DFT results

With GGA-PBEsol, we obtain for a (100) slab of lanthanum rhodium palladium phosphide LaRhPdP₂ (space group P4/nmm, No. 129) (6.3 Å slab) an electron work function of 4.00 eV.

Calculations on the (100) surface of MoRu (space group C2) (7.0 Å film) with r2SCAN meta-GGA yield an electron work function of 4.25 eV.

Calculations on a (010) slab of niobium vanadium molybdenum boride NbVMo₂B₄ (space group Amm2, No. 38) (7.9 Å slab) with HSE06 hybrid DFT yield an electron work function of 4.18 eV.

With r2SCAN meta-GGA, we obtain for a (100) slab of Ta-Nb compound TaNb₈ (space group I4/mmm, No. 139) (14.7 Å slab) an electron work function of 3.56 eV.